1. non-crystalline In–Ga–Zn oxide with [In]:[Ga]:[Zn] = 2:1:3, O atom (bonded to 3 In; to 3 In and 1 Zn without the defect; 3.37 Å from the defect) at an O vacancy with one H 3.6 Å away (charge -1; as H on metal; the missing O was bonded to 1 In, 2 Ga and 1 Zn; the metals nearest to the vacant site are Ga at 1.3 Å, In at 1.7 Å, Zn at 2.7 Å, Ga at 3.1 Å and Zn at 3.3 Å): r2SCAN (remark: such values missed their lab check; a learned potential made the glass; metals trap two of the electrons, and in HSE06 such forms are almost never as stable as charge +1) ¹⁷O C_Q 3.33 MHz, EFG tensor asymmetry 0.11
2. non-crystalline In–Ga–Zn oxide with [In]:[Ga]:[Zn] = 1:4:1, O atom (bonded to 1 In and 2 Ga; 3.20 Å from the defect) at an O vacancy (charge +2; the missing O was bonded to 3 Ga; nearest metals Ga at 2.4 Å, Ga at 2.8 Å, Ga at 2.9 Å, Ga at 3.2 Å and Ga at 3.3 Å): LAK on r2SCAN geometries (remark: such values missed their lab check; a learned potential made the glass; includes a lasting rearrangement of the glass) ¹⁷O C_Q 4.89 MHz